{"compound": "Li2SiF6", "space_group": "P-31m", "method": "r2SCAN0", "magnetic moment per atom [Bohr magnetons per atom]": 0.00}
{"compound": "RbF·2H2O", "space_group": "I4mm", "method": "r2SCAN+rVV10", "magnetic moment per atom [Bohr magnetons per atom]": 0.00}
{"compound": "ZrMnRu2", "space_group": "Fm-3m", "method": "DFT-r2SCAN", "magnetic moment per atom [Bohr magnetons per atom]": 0.00}
{"compound": "TlCaI3", "space_group": "Cmcm", "method": "DFT-PBE", "magnetic moment per atom [Bohr magnetons per atom]": 0.00}
{"compound": "WCl6", "space_group": "R3m", "method": "r2SCAN+rVV10", "magnetic moment per atom [Bohr magnetons per atom]": 0.00}
{"compound": "MgBe4O5", "space_group": "Cmc21", "method": "DFT-r2SCAN", "magnetic moment per atom [Bohr magnetons per atom]": 0.00}
{"compound": "HBO2", "space_group": "Pc", "method": "r2SCAN+rVV10", "magnetic moment per atom [Bohr magnetons per atom]": 0.00}
{"compound": "CsCr3OS3", "space_group": "Cmmm", "method": "DFT-r2SCAN", "magnetic moment per atom [Bohr magnetons per atom]": 0.00}
{"compound": "AgPdF3", "space_group": "I4/mcm", "method": "DFT-r2SCAN", "magnetic moment per atom [Bohr magnetons per atom]": 0.00}
{"compound": "Nb4MoB5", "space_group": "Cmcm", "method": "DFT-PBE", "magnetic moment per atom [Bohr magnetons per atom]": 0.00}
{"compound": "Fe2AuF3", "space_group": "Fmm2", "method": "r2SCAN+U", "magnetic moment per atom [Bohr magnetons per atom]": 0.00}
{"compound": "Na3Mn2Sn2S8", "space_group": "P2", "method": "DFT-PBE", "magnetic moment per atom [Bohr magnetons per atom]": 0.00}
{"compound": "Pr2Mo2Si4C", "space_group": "Cmmm", "method": "DFT-PBE", "remark": "4f moments left out", "magnetic moment per atom [Bohr magnetons per atom]": 0.00}
{"compound": "WFe3Co2Al4", "space_group": "P4/nmm", "method": "DFT-r2SCAN", "magnetic moment per atom [Bohr magnetons per atom]": 0.00}
{"compound": "Hf2Os3Si", "space_group": "P63/mmc", "method": "DFT-r2SCAN", "magnetic moment per atom [Bohr magnetons per atom]": 0.00}
{"compound": "YCuS2", "space_group": "P21/c", "method": "DFT-PBE", "magnetic moment per atom [Bohr magnetons per atom]": 0.00}